In experiments on Bi2Te3 (R-3m) at ambient pressure, the band gap is 0.15 eV (0 K). HSE06+D3(BJ) predicts that rhombohedral Bi2Te3 (space group R-3m) (at 1.5 GPa) has a theoretical E_gap of 0.69 eV. HSE12s gives B2 Cu1 Zr2 (space group #65) (in the Ti2CuB2 lattice) a theoretical E_gap of 0.00 eV. HSE06 gives F6 Sc1 Tl1 (space group #148) (at p = 15 GPa) a theoretical E_gap of 6.26 eV. In the lab, PbO2 (P42/mnm) shows an optical gap of 1.7 eV (β). HSE12s predicts that β-lead(IV) oxide (space group #136) has a theoretical E_gap of 0.68 eV. WC gives Al1 Nb6 Re1 (space group #200) a theoretical E_gap of 0.00 eV. DD-r²SCANH gives C4 Hf1 Si1 Zr2 (space group #156) (-0.75% biaxial strain parallel to (11-20)) a theoretical E_gap of 1.35 eV. HSE06 gives Ta2 Ti5 (space group #139) a theoretical E_gap of 0.00 eV. PBEsol gives Ge3 Se1 Te2 (space group #156) (-1.2% biaxial strain parallel to (0001)) a theoretical E_gap of 0.37 eV. SG4 gives Hf2Zr2Se7Te (space group Pm) a theoretical E_gap of 0.00 eV. Measurements on Al2 Cu3 (δ) find a band gap of 0 eV (metallic, no gap). PBEsol predicts that Al2 Cu3 (space group #139) has a theoretical E_gap of 0.00 eV. CAM-B3LYP predicts that Al1 Lu1 O8 Ta2 (space group #44) (in the ScAlTa2O8 lattice) has a theoretical E_gap of 7.66 eV. r²SCAN+D3(BJ) predicts that TaNb5N6 (space group P-62m) has a theoretical E_gap of 0.00 eV.